Computed values

According to DFT-r2SCAN, a Si dangling bond with three Si back-bonds in the near-interface region of Si(001) covered by SiO2, model 3 (0.8 Å into the Si from interface 2, total charge 0, reaction: Si• + H2 → Si-H + H) (remark: one path at one site in one model; the end was held apart, and is no minimum; the same calculation in HSE06 missed its lab check) has an energy of the final state relative to the neutral dangling bond alone and H2 in the gas of 1.33 eV.
At the LC-ωPBE level, a silicon dangling bond back-bonded to three oxygen atoms near the interface of SiO2 with Si0.75Ge0.25(001) coherently strained to Si (3.6 Å into the amorphous SiO2 from interface 2, total charge 0, reaction: Si• + H2 → Si-H + H) (remark: one path at one site in one model; the products have a lower arrangement; the same calculation in HSE06 missed its lab check) shows an energy of the final state relative to the neutral dangling bond alone and H2 in the gas of 0.29 eV.
According to DFT-r2SCAN, an N dangling bond (backed by two Si and one Ga) near the interface of Si3N4 on the polar faces of GaN (1.1 Å into the amorphous Si3N4 from interface 1, the Ga face, (0001), of GaN against Si3N4, total charge 0, reaction: N• + H2 → N-H + H) (remark: one path at one site in one model; the released atom ends up bonded, not free; the products have a lower arrangement; not checked against measurements) has an energy of the final state relative to the neutral dangling bond alone and H2 in the gas of 0.92 eV.
At the DFT-HSE06 level, a C dangling bond back-bonded to three Si atoms near the interface of SiO2 on the polar faces of 4H-SiC (model 4) (0.8 Å into the 4H-SiC from interface 2, the C face, (000-1), of 4H-SiC against SiO2, total charge 0, reaction: C• + H2 → C-H + H) (remark: one path at one site in one model; the products have a lower arrangement; this method missed its lab check) shows an energy of the final state relative to the neutral dangling bond alone and H2 in the gas of 0.54 eV.